Compound & System & Functional & Remark & Result \\
\hline
As substituting for Ga near the interface between Al$_2$O$_3$ and As-terminated GaAs(001) & 5.2 Å into the GaAs from interface 2, the lower As-terminated (001) face of GaAs against Al2O3, at a site bonded to 4 As, Fermi level at the VBM of GaAs, against grey As and α-Ga & HSE06 & one site in one model; a hybrid's energy for a metal is a doubtful reference; not checked against measurements & defect formation energy in charge state +2 1.47 eV; defect formation energy in charge state +1 1.79 eV; defect formation energy in charge state 0 2.42 eV \\
SiCl adsorbed on Si-terminated TaSi2(10-12) precovered with 11.8 Si per nm² & 1.53 nm² cell & rev-vdW-DF2 & this method missed its lab check on clean surfaces; the surface itself rearranges; the layer rearranges into a higher form than its reference, and a lower one may exist & E$_f$ [SiH$_4$(g)/HCl(g)/H$_2$(g) reference] -1.34 eV; coverage-induced change in adsorption energy from the clean surface (positive if weaker) 0.25 eV \\